First-principles data

Within r2SCAN+rVV10, Y7RuI12 (space group R-3) is found to have an electrons per atom (filled shells, Y 4d) of 2.0, an electrons per atom (filled shells, Ru 4d) of 7.3, a band centre from the Fermi level (filled shells, Ru 4d) of -2.35 eV, an electrons per atom (filled shells, I 5p) of 5.3 and a band centre from the Fermi level (filled shells, I 5p) of -4.59 eV.